Ru3Zr3Si2Ge (space group P-62c, no. 190); HSE03 (remark: doubtful: it includes the strain energy of another functional's geometry); total energy with respect to the P-62m configuration with 50% unlike-atom pairs -53.60 meV per atom
Zr6GeBi2 (space group P-62m, no. 189), P-62m configuration, 42% heteroatomic pairs; TM (remark: doubtful: it includes the strain energy of another functional's geometry); total energy with respect to the P-62m configuration with 50% unlike-atom pairs 113.0 meV per atom
Bi2SnHf6 (space group P-62c, no. 190); hybrid DFT (HSE06) (remark: doubtful: it includes the strain energy of another functional's geometry); total energy with respect to the P-62m configuration with 50% unlike-atom pairs 35.23 meV per atom
Al6CoGe2 (space group P-62m, no. 189), P-62m configuration, 42% heteroatomic pairs; MACE-MPA-0 (machine-learned potential) (remark: doubtful: a label or description may not fit the structure that was computed); total energy with respect to the P-62m configuration with 50% unlike-atom pairs 129.0 meV per atom
Zr6GeSb2 (space group P-62c, no. 190); PET-MAD-S 1.6 (machine-learned potential) (remark: doubtful: a label or description may not fit the structure that was computed); total energy with respect to the P-62m configuration with 50% unlike-atom pairs 78.09 meV per atom